Calculated properties

Compound	System	Functional	Remark	Result
α-cristobalite SiO2(101) with 4.9 ≡Si-OH per nm² (one OH per surface Si bearing it)	1.63 nm² cell	r2SCAN+rVV10	-	vacuum-referenced valence-band maximum (VBM) of the slab -8.30 eV; absolute conduction band edge energy of the slab (vacuum scale) -1.58 eV
Si(111) surface with each topmost Si atom bonded to one H atom	etch step (*Si)3Si• + SF6(g) → (*Si)3SiF + SF5(g) (the dangling bond taking F from SF6), 1.15 nm² cell	r2SCAN+rVV10	its k-points omit Γ, so the gap may be too wide	vacuum-referenced highest occupied eigenvalue of the slab prior to the step -5.06 eV; LUMO level of the slab before the etch step (E_vac = 0) -3.96 eV; highest occupied energy level of the slab relative to vacuum after the reaction step and removal of any gaseous product -5.25 eV
β-Si3N4(0001) slab capped with 6.0 OH/nm² and 6.0 NH/nm²	etch step (*N)2(*NH)Si(OH) + HCl(g) → (*N)2(*NH)SiCl + H2O(g) (HCl replacing OH), 1.50 nm² cell	r2SCAN+rVV10	one edge is a state of the slab's back; the surface is metastable, as it has a lower form	vacuum-referenced highest occupied eigenvalue of the slab prior to the step -6.62 eV; LUMO level of the slab before the etch step (E_vac = 0) -1.99 eV; highest occupied energy level of the slab relative to vacuum after the reaction step and removal of any gaseous product -6.57 eV